{"compound": "F7FrY2", "space_group": "Cmmm", "method": "HSE06", "computed maximum bandgap in the neighbourhood of the Fermi energy [eV]": 8.506, "computed occupied-unoccupied gap [eV]": 8.506}
{"compound": "ordered Mg0.25Cd0.75S0.25Te0.75", "space_group": "R3m", "method": "HISS", "computed minimum vertical band gap [eV]": 1.673, "hole eff. mass (directional harmonic avg.) [m0]": 0.300}
{"compound": "ordered Ge0.75Si0.25C", "space_group": "Pm", "system": "gallium-for-silicon substitution, substituted fraction x = 1/4", "method": "r²SCAN+D3(BJ)", "DOS within ~0.4 eV of EF [states/eV per atom]": 0.227}
{"compound": "CoIr2Ti4(10-11)", "space_group": "R-3m", "system": "d_slab = 10.9 Å", "method": "HSE06", "remark": "doubtful: it includes the strain energy of another functional's geometry", "surface energy σ [J/m2]": 2.37}
{"compound": "ordered CdSe0.875Te0.125", "space_group": "Pm", "system": "neutral selenium interstitial, 32-atom supercell, elemental reference states", "method": "optB88-vdW", "remark": "doubtful: it includes the strain energy of another functional's geometry", "energy of formation [eV]": 1.64}
{"compound": "AuB2CuS4", "space_group": "P1", "method": "PBEsol", "atomic volume [Å3/atom]": 16.3}
{"compound": "Br4Cs2I2Tc", "space_group": "I4/mmm", "method": "PET-OMat-S (machine-learned potential)", "formation energy from the elements [eV atom⁻¹]": -1.16}
{"compound": "MoSCl3", "space_group": "P-1", "system": "Se substituting for Cl (site 2 of 3), 1 in 24", "method": "rVV10", "computed maximum bandgap in the neighbourhood of the Fermi energy [eV]": 0.547, "computed occupied-unoccupied gap [eV]": 0.547}